{"compound": "amorphous indium gallium zinc oxide with an atomic ratio of In:Ga:Zn = 5:1:6", "system": "O atom (neighbours Zn at 1.87 Å (which has 4 O), In at 2.03 Å (5 O), In at 2.14 Å (6 O); 2.9 Å from the defect) at an O vacancy (charge +2; the missing O was bonded to 2 In and 1 Ga; nearest metals In at 2.2 Å, Ga at 2.5 Å, Zn at 3.2 Å, Zn at 3.3 Å and In at 3.3 Å), broadened by 1 eV, energy scale aligned to the experimental peak of ZnO", "method": "r²SCAN with half a core hole", "remark": "such values missed their lab check; a learned potential made the glass; includes a lasting rearrangement of the glass", "leading-edge position of the O K-edge XAS at σ_abs = 0.25 Mb [eV]": 531.32, "center of mass of the O K-edge XAS spectrum between 528 and 548 eV [eV]": 538.75, "O K-edge XAS peak position (1st of 3 peaks) [eV]": 533.8, "energy of the 2nd of 3 peaks in the O K-edge XANES [eV]": 540.4, "O K-edge absorption peak energy (3rd of 3 peaks) [eV]": 546.4}
{"compound": "aqueous Si(OH)3-CH2Si(OH)3 + OH⁻ reaction (Si-C bond broken, SiC or SiCO cluster model)", "system": "3 additional explicit H₂O, etchant at 1 mol L⁻¹, associative reaction path", "method": "PBE0-D3(BJ)/SMD//B3LYP-D4", "remark": "this method missed its lab check; the change with temperature is unreliable", "log10 of the Eyring rate constant per bond (s⁻¹) at 80 °C and 1 M etchant": -3.0}
{"compound": "unsupported 8-cation-layer slab model of the (110) surface of cubic fluorite CeO2 (Fm-3m)", "system": "per face and per 42 Å² cell: 1 O exchanged, each for 2 F", "method": "PBEsol on r²SCAN+rVV10 geometries", "remark": "not checked against measurements", "surface energy σ (mean of both faces, relative to the crystal and free HF and H2O at 0 K) [J m⁻²]": 0.36, "energy relative to the bulk cubic (fluorite, Fm-3m) phase and free HF and H2O at 0 K [meV per cation]": 118.1, "reaction energy relative to the bare film per O replaced by 2 F, consuming HF and releasing H2O (negative if favorable) [eV]": -2.056, "absolute value of the vacuum-level discontinuity across the film [eV]": 0.00}
{"compound": "Cl substituting for Cu at the coincidence interface of Al-terminated θ-CuAl2(001) with two sheets of graphene", "system": "one solute in every 1.08 nm², 3:20 surface cells coincident, 15° twist, graphene lattice strained by 3.5% and -0.4%", "method": "r²SCAN+rVV10", "remark": "not checked against measurements; an idealized interface, with no sites tried inside the graphene; the solute relaxes over 1 Å off that site", "E_seg at the most stable segregation site, relative to a substitutional site in bulk CuAl2 (negative if bound) [eV]": -2.46}
{"compound": "antipolar orthorhombic Pbca Hf0.5Zr0.5O2 with a cerium cation fraction of 6.25%", "system": "epitaxially strained to the (111) plane of the polar phase at +1% biaxial strain, in its own lowest-energy orientation, single Hf15Zr15Ce2O64 SQS", "method": "DFT-PBEsol", "remark": "not checked against measurements", "shortest pseudocubic lattice parameter [Å]": 5.070, "length of the middle pseudocubic axis [Å]": 5.100, "maximum pseudocubic lattice parameter [Å]": 5.271}
{"compound": "the reaction H2O* → OH* + H* on Rh(111) precovered with 7.9 O per nm²", "system": "1.01 nm² cell", "method": "harmonic transition-state theory on r²SCAN+rVV10//rev-vdW-DF2", "remark": "the same calculation in rev-vdW-DF2 missed its lab check on clean surfaces' barriers; the layer rearranges into a higher form than its reference, and a lower one may exist; the barrier may be too high, as the path starts above the reactants' lowest state; the search may have missed a lower arrangement of the layer; the slab's lower magnetic state isn't used", "log10 of the forward rate constant in s⁻¹ at 200 °C": -8.3, "log10 of the forward rate constant in s⁻¹ at 300 °C": -4.6, "log10 of the forward rate constant in s⁻¹ at 400 °C": -2.0, "log10 of the reverse rate coefficient in s⁻¹ per surface site at 300 °C, for unit coverages of the reacting species": 2.8}
{"compound": "Gd-doped wurtzite GaN with Gd on 16.7% of cation sites", "system": "unstressed single-domain crystal, disorder represented by a single Ga40Gd8N48 quasirandom cell", "method": "DFT (r2SCAN)", "remark": "not checked against measurements", "piezoelectric constant e33 [C/m2]": 1.14, "piezoelectric constant e31 [C/m2]": -0.52, "piezoelectric constant e15 [C/m2]": -0.32, "effective e31 of a clamped film [C/m2]": -0.96}
{"compound": "Si(100)-(2×1):Cl with one Cl on each dimer atom", "system": "etch step (*Si)2(*SiCl)Si• + IF5(g) → (*Si)2(*SiCl)SiF + IF4(g) (the dangling bond taking F from IF5), in-plane supercell area: 1.18 nm2", "method": "transition-state theory on HSE06-D3(BJ)//r²SCAN+rVV10 with a CCSD(T) cluster correction", "remark": "this method missed its lab check on barriers; semilocal DFT tends to lower or remove radicals' barriers", "log10 of the rate in s⁻¹ at which a free site reacts over the barrier with the gas at 1 Torr, 25 °C": -3.1, "log10 of the rate in s⁻¹ at which a free site reacts over the barrier with the gas at 1 Torr, 250 °C": -0.8, "log10 of the rate in s⁻¹ at which a free site reacts over the barrier with the gas at 1 Torr, 600 °C": 0.7, "log10 of the rate constant (s⁻¹) from the adsorbed state at 25 °C": 4.5, "log10 of the rate constant (s⁻¹) from the adsorbed state at 250 °C": 8.3, "log10 of the rate constant (s⁻¹) from the adsorbed state at 600 °C": 10.3}
{"compound": "bare Ru(0001)", "system": "C atom (bonded to 3 H and C; one of 3 alike) of intact adsorbed NEt3, coverage 0.99 per nm²", "method": "r²SCAN ΔSCF on r²SCAN+rVV10 geometries", "remark": "its lab check passed, but had no case like this; the hole is probably overscreened in this small cell; a charge-transfer final state, so the main line may lie higher", "binding energy E_b of the carbon 1s level with respect to the Fermi energy after calibration to one experimental line [eV]": 285.58}
{"compound": "SiO2 on the polar faces of 4H-SiC (model 4)", "system": "C atom (bonded to 1 C at 1.64 Å and 3 Si at 1.90 to 1.93 Å; 2.6 Å from the defect's centre; 1.3 Å into the 4H-SiC from the interface at the Si face (0001) of 4H-SiC) at a regular C-C bond with added H (charge +1; 0.2 Å into the 4H-SiC from the interface at the Si face (0001) of 4H-SiC) in a stack", "method": "PBEsol ΔSCF on HSE06 geometries", "remark": "atoms' shifts narrowly missed their lab check; one small model of the interface; the passivant doesn't stay bonded at the defect", "ΔE_B(C 1s) relative to the same atom in the defect-free system [eV]": 0.39, "initial-state part of the defect-induced C 1s BE shift (same atom, with vs. without the defect) [eV]": 0.40, "final-state contribution to the C 1s core-level shift relative to the same atom without the defect [eV]": -0.01}
{"compound": "decomposition of chemisorbed or physisorbed CH2NCH to surface-bound CHNCH and H on Al/Ir-terminated IrAl(110)", "method": "harmonic transition-state theory on RPBE//rev-vdW-DF2", "log10 of the forward rate constant in s⁻¹ at 200 °C": 8.8, "log10 of the forward rate constant in s⁻¹ at 300 °C": 9.5, "log10 of the forward rate constant in s⁻¹ at 400 °C": 10.1, "log10 of the reverse rate coefficient in s⁻¹ per surface site at 300 °C, for unit coverages of the reacting species": 4.8}
{"compound": "InGaZnO4 in the amorphous state", "system": "O atom (bonded to 1 In, 1 Ga and 2 Zn; 3.10 Å from the defect) at interstitial H (charge +1; as a hydroxyl; nearest metals Zn at 2.3 Å, Zn at 2.3 Å, Zn at 2.6 Å, Zn at 2.6 Å and In at 2.8 Å)", "method": "DFT (r2SCAN)", "remark": "such values missed their lab check; a learned potential made the glass", "C_Q (e²qQ/h) of ¹⁷O [MHz]": 3.91, "asymmetry parameter of the nuclear quadrupole interaction": 0.17}
{"compound": "Ga-doped wurtzite Al0.75Sc0.25N with Ga on 33.3% of cation sites", "system": "unstressed single-domain crystal, disorder represented by a single Al20Ga16Sc12N48 quasirandom cell", "method": "hybrid DFT (HSE06)", "remark": "the same calculation in r2SCAN+rVV10 missed its lab check", "33 component of the piezoelectric strain tensor d [pm/V]": 10.7, "31 component of the piezoelectric strain tensor d [pm/V]": -4.2, "15 component of the piezoelectric strain tensor d [pm/V]": -2.8, "d33,f piezo coefficient of a clamped thin film (c-axis direction) [pm/V]": 6.84}
{"compound": "gas-phase DEA reaction NbH5 + e⁻ → NbH4⁻ + H", "method": "CCSD(T)//ωB97X-D3(BJ)", "remark": "not checked against measurements", "minimum energy thermochemically required for the reaction at 0 K [eV]": 0.66}
{"compound": "the reaction BHF2* → BHF* + F* on Mo(110)", "method": "harmonic transition-state theory on RPBE//rev-vdW-DF2", "log10 of the forward rate constant in s⁻¹ at 200 °C": 10.0, "log10 of the forward rate constant in s⁻¹ at 300 °C": 10.5, "log10 of the forward rate constant in s⁻¹ at 400 °C": 10.9, "log10 of the reverse rate coefficient in s⁻¹ per surface site at 300 °C, for unit coverages of the reacting species": 6.9, "log10 of the reactive sticking probability at 300 °C": -1.9}
{"compound": "V on Ta's site in amorphous Ta4N5", "system": "mean over sites", "method": "RPBE on r²SCAN geometries", "remark": "not checked against measurements; a learned potential made the glass", "E_f of the substitutional defect relative to bulk V and bulk Ta [eV]": 0.15}
{"compound": "HfO2:Gd (Pca2₁, 6.25% cation-site substitution, 1.56% of O sites vacant for charge balance)", "system": "(001) thin film under +2% biaxial strain, one quasirandom Hf30Gd2O63 supercell", "method": "HSE06 on r²SCAN+rVV10 geometries", "remark": "not checked against measurements; 4f levels left out", "calculated VBM–CBM gap (counting any defect levels) [eV]": 4.92}
{"compound": "P-O acid hydrolysis in PO(OH)2-OSi(OH)3 (cluster model of PSG, etchant: H3O⁺, solvent: water)", "system": "3 additional explicit H₂O, etchant at 1 mol L⁻¹, associative reaction path", "method": "ωB97M-V/SMD//B3LYP-D4", "remark": "this method missed its lab check; probably too high, as the hydronium must stay beside the bond", "gas-phase electronic contribution to the activation free energy at 25 °C [kJ/mol]": -12.1, "ΔΔG‡_solv (continuum model, 25 °C) [kJ/mol]": 61.2, "ΔZPE‡ at 25 °C [kJ/mol]": 10.9, "thermal enthalpy term in the activation free energy at 25 °C [kJ/mol]": -8.6, "ΔG‡ − ΔH‡ at 25 °C (entropic term, −TΔS‡) [kJ/mol]": 71.9}
{"compound": "adsorbed SiH4 + adsorbed F → adsorbed SiH3 + adsorbed HF on Si-terminated Mo3Si(110)", "method": "rev-vdW-DF2", "remark": "this method missed its lab check", "E_act vs. separately adsorbed reactants [eV]": 1.66}
{"compound": "monoclinic (P21/c) Hf0.5Zr0.5O2 with Ta on 3.12% of cation sites and N on 1.56% of anion sites", "system": "σ = 0, single SQS configuration, Zr16Hf15TaO63N", "method": "DFT (LDA)", "average clamped static dielectric constant": 18.7, "smallest eigenvalue of the static ε_r tensor at zero strain change": 15.4, "intermediate principal static κ at fixed strain": 19.3, "maximum principal static dielectric constant, strain-clamped": 21.3}
{"compound": "an adlayer of hfac on Ir(111)", "system": "1.61 nm² cell, hfac: hexafluoroacetylacetonate", "method": "optB88-vdW//rev-vdW-DF2", "remark": "not checked against measurements", "average formation energy per adsorbate at a coverage of 0.6 nm⁻², relative to gas-phase H2O, CH4, HF and H2 [eV]": 8.30, "average formation energy per adsorbate at a coverage of 1.9 nm⁻², relative to gas-phase H2O, CH4, HF and H2 [eV]": 8.14, "average formation energy per adsorbate at a coverage of 2.5 nm⁻², relative to gas-phase H2O, CH4, HF and H2 [eV]": 8.23, "average formation energy per adsorbate at a coverage of 3.1 nm⁻², relative to gas-phase H2O, CH4, HF and H2 [eV]": 8.54}
{"compound": "decomposition of chemisorbed or physisorbed CH3CH2CH2CH2 to surface-bound CH3CH2CH2CH and H on N/Ti-terminated TiN(100)", "method": "RPBE//rev-vdW-DF2", "remark": "not checked against measurements", "energy change of the surface reaction, each species adsorbed on its own [eV]": 1.55}
{"compound": "slab model of the orthorhombic Pca21 HfO2 (110) surface (free-standing, 8 cation layers)", "system": "polar axis [001], HCl-covered surfaces (1 HCl/36 Å² each)", "method": "r²SCAN+rVV10", "remark": "not checked against measurements", "polar displacement at the film center normalized to the bulk value (along the bulk polar direction) [%]": 93, "modulus of the in-plane polar displacement u_IP (cations relative to anions, slab centre) [Å]": 0.266, "magnitude of the cation off-centring relative to the anions, perpendicular to the surface, at the centre of the film [Å]": 0.000}
{"compound": "Al3Zr", "space_group": "I4/mmm", "system": "W on Al's site, the 4e Al site, D023 structure", "method": "RPBE + defect scattering theory", "remark": "not checked against measurements", "orientationally averaged specific residual resistivity (dilute limit) [μΩ cm per at.%]": 48.1}
{"compound": "adsorbed Sb atom (Sb_ad) on free-standing monolayer 1T-PtS2", "method": "rev-vdW-DF2", "remark": "such values missed their lab check", "transition level ε(2+/+) measured from the VBM [eV]": -0.48, "transition level ε(2+/+) measured down from the CBM [eV]": 2.24, "absolute (+2/+1) transition level (vacuum level = 0) [eV]": -7.05, "transition level ε(+/0) measured from the VBM [eV]": 0.22, "transition level ε(+/0) measured down from the CBM [eV]": 1.54, "absolute (+1/0) transition level (vacuum level = 0) [eV]": -6.34}
{"compound": "interstitial-type H defect near the boundary of non-crystalline Al2O3 on non-crystalline InGaZnO4", "system": "0.1 Å inside a-Al2O3 from interface 2, coordinated by 1 O (q = +1) or 1 Ga (q = -1), E_F = E_V of a-InGaZnO4, H2 molecule reference", "method": "DFT (r2SCAN)", "remark": "one site in one model; its depth differs with its charge; not checked against measurements", "defect formation energy in charge state +1 [eV]": -2.52}
{"compound": "reaction Pt(CH3)3(Cp)* → Pt(CH2)(CH3)2(Cp)* + H* on Si-terminated PtSi(011) (axes b < a < c)", "method": "harmonic transition-state theory on RPBE//rev-vdW-DF2", "log10 of the reverse rate coefficient in s⁻¹ per surface site at 300 °C, for unit coverages of the reacting species": -11.1, "log10 of the reactive sticking probability at 300 °C": -18.2}
{"compound": "gas-phase dissociative ionization e⁻ + IrCp(CO)2 → Ir(CO)2⁺ + Cp + 2 e⁻", "method": "ωB97M-V//ωB97X-D3(BJ)", "remark": "not checked against measurements; a ground state's spin is unsure", "minimum energy thermochemically required for the reaction at 0 K [eV]": 12.50}
{"compound": "model SiOCH: methylated a-SiO2, 2.8 Si-CH3 nm⁻², 1.4 OH nm⁻²", "system": "reaction O-H* + Ru(EtCp)2 → O-Ru(EtCp)* + EtCpH (Ru(EtCp)2 = bis(ethylcyclopentadienyl)ruthenium) at a full inhibitor layer of butylphosphonic acid (bound by BuPO3H2 + OH* → PC4H10O3* + H2O; 0.7 per nm²), surface cell area 1.45 nm², p = 10 Pa", "method": "transition-state theory on HSE06-D3(BJ)//r²SCAN+rVV10", "remark": "not checked against measurements; one patch of a glass that a learned potential made; the slab may have a lower form; with estimated vibrations", "log10 of the net rate per site in s⁻¹ at 150 °C, for this reaction in the absence of competing ones": -24.0, "log10 of the net rate per site in s⁻¹ at 250 °C, for this reaction in the absence of competing ones": -18.9, "log10 of the net rate per site in s⁻¹ at 350 °C, for this reaction in the absence of competing ones": -15.9}
{"compound": "Si30C10O55H30 supercell representing OSG (SiCOH) with 1 terminal methyl per 3 Si", "system": "reaction Si-O + H2 → Si-H + H-O of one molecule with one Si-O bond, initial state with the molecule next to one representative site: d(Si–O) = 1.61 Å, ∠Si–O–Si = 142°, attacked Si neighbors 4 O, leaving O neighbors 2 Si", "method": "r²SCAN+rVV10", "remark": "the glass is a bond-switching model", "Bader effective charge of the Si being attacked [e]": 3.27, "Bader charge q(O) of the leaving atom [e]": -1.64, "Bader charge on the attacking H atom of the molecule [e]": 0.00, "Bader charge on the transferred H atom [e]": 0.00}
{"compound": "the reaction CH2NCH2CH2N* → CHNCH2CH2N* + H* on Al/Ni-terminated NiAl(110)", "method": "rev-vdW-DF2", "remark": "not checked against measurements", "energy change of the surface reaction, each species adsorbed on its own [eV]": -0.02}
{"compound": "gas-phase reaction WOCl4(OH2) → WOCl4 + H2O", "method": "a collision-limit estimate on ωB97M-V//PBE0-D3(BJ)", "remark": "not checked against measurements", "log₁₀ of the upper-bound high-pressure-limit rate coefficient in s⁻¹ at 200 °C": 9.9, "log₁₀ of the upper-bound high-pressure-limit rate coefficient in s⁻¹ at 300 °C": 11.0, "log₁₀ of the upper-bound high-pressure-limit rate coefficient in s⁻¹ at 400 °C": 11.8}